Task: estimate the rVV10 result for ordered Zr0.5Ti0.5S2 in P2/m.
Answer: cell volume per atom 21.3 Å³/atom

Task: estimate the optB88-vdW result for the lanthanum palladium arsenide LaPd2As2 in Fmmm.
Answer: calculated band gap 0.00 eV
In experiments on LaPd2As2 (collapsed 122 structure), the band gap is 0 eV (a metal, no gap).

Task: estimate the DFT-PBEsol result for ScTi2N3 in P-3m1 (remark: doubtful: two programs disagree under PBEsol).
Answer: C11 512.5 GPa

Q: What does r2SCAN+rVV10 give for Zr2CrMn2Fe intermetallic in C2/m (remark: doubtful: it includes the strain energy of another functional's geometry)?
A: The ΔHf is -0.13 eV/atom.